DFT results

## TiVPb2S8 (space group #164), using the TiVSn2S8 cell parameters
PBEsol+SOC results
density of states within about 0.4 eV of the Fermi energy: 0.390 states/eV per atom
maximum spin magnetic moment on a single atom: 1.121 μB
maximum on-site orbital magnetic moment (absolute value): 0.015 μB

## Au6Ag5 (space group #71), using the Au6Cu5 cell parameters
DFT (PBEsol) results
density of states within about 0.4 eV of the Fermi energy: 0.257 states/eV per atom

## Y2Pt (space group #62)
SG4 results
density of states within about 0.4 eV of the Fermi energy: 0.945 states/eV per atom

## GeSi9C2 (space group #156)
rMS-RPBEl results
density of states within about 0.4 eV of the Fermi energy: 0.103 states/eV per atom

## SnAu2H8 (space group P-1), +1.6% uniaxial strain along [100], other dimensions held
r2SCAN-L results
remark: doubtful: the average over energy may be far from the value at the Fermi level itself, and can even change the other way
density of states within about 0.4 eV of the Fermi energy: 0.036 states/eV per atom

## Pb7SiC4 (space group #156), at p = 8 GPa
rev-vdW-DF2 results
density of states within about 0.4 eV of the Fermi energy: 0.320 states/eV per atom

## AsNiO3 (space group Pnma)
DFT (PBEsol) results
remark: not the ground state
density of states within about 0.4 eV of the Fermi energy: 0.371 states/eV per atom
spin polarization near the Fermi level: -7.62 %
maximum spin magnetic moment on a single atom: 0.797 μB

## SnSi7C3Ge5 (space group #160)
DFT (PBEsol) results
density of states within about 0.4 eV of the Fermi energy: 0.135 states/eV per atom

## Ba2MnZn2As2O2 (space group #139), ferromagnetic (101) sheets with alternating magnetization
DFT (PBEsol) results
density of states within about 0.4 eV of the Fermi energy: 0.215 states/eV per atom
maximum spin magnetic moment on a single atom: 4.106 μB
energy difference ΔE with respect to the ferromagnetically initialised state: 33.16 meV per Mn atom

## BaSrZrTaO6 (space group #131)
r2SCAN meta-GGA results
density of states within about 0.4 eV of the Fermi energy: 0.196 states/eV per atom
energy relative to the F-43m ordering: -2.412 meV atom⁻¹

## Ba2SrY3Ag3Al3 (space group #44)
BLYP results
density of states within about 0.4 eV of the Fermi energy: 0.747 states/eV per atom

## TaW4MoAs6 (space group #156), under uniaxial strain of +0.8% in the [0001] direction
r2SCAN meta-GGA results
density of states within about 0.4 eV of the Fermi energy: 0.975 states/eV per atom
total energy per atom referenced to zero strain: 0.766 meV atom⁻¹
applied uniaxial stress (σ > 0 for tension): 1.590 GPa

## Fe7Cr6 (space group R-3m), +1% biaxial strain in the (0001) plane
DFT (PBEsol) results
remark: doubtful
density of states within about 0.4 eV of the Fermi energy: 1.374 states/eV per atom
spin polarization near the Fermi level: 1.18 %
maximum spin magnetic moment on a single atom: 0.804 μB
total energy per atom referenced to zero strain: 3.312 meV atom⁻¹
half-trace of the in-plane stress tensor (compression negative): 5.036 GPa

## ZrTaSn2S8 (space group #10), -1.2% isotropic strain within the (100) plane
optB88-vdW results
density of states within about 0.4 eV of the Fermi energy: 0.213 states/eV per atom

## Mn2RuSn (space group #216), parallel (FM) spin order
r2SCAN meta-GGA results
density of states within about 0.4 eV of the Fermi energy: 0.431 states/eV per atom
spin polarization near the Fermi level: 18.94 %
maximum spin magnetic moment on a single atom: 3.903 μB

## UAs2 (space group Pnma)
r2SCAN meta-GGA results
density of states within about 0.4 eV of the Fermi energy: 0.706 states/eV per atom
spin polarization near the Fermi level: 83.61 %
maximum spin magnetic moment on a single atom: 2.125 μB
lab value: UAs2 (P4/nmm): ordered moment = 1.6 μB (for U, 4.2 K)